monoclinic (P21/c) HfO2 with Lu on 12.5% of the cation sites and Nb on 12.5% of the cation sites, stress-free, one quasi-random Hf24Lu4Nb4O64 cell
functional: r2SCAN+rVV10
average effective coordination number of Lu: 6.7
average bond distance of Lu to its bonded neighbors: 2.210 Å
average effective coordination number of Hf: 6.7
average bond distance of Hf to its bonded neighbors: 2.126 Å
average effective coordination number of Nb: 6.4
average bond distance of Nb to its bonded neighbors: 2.041 Å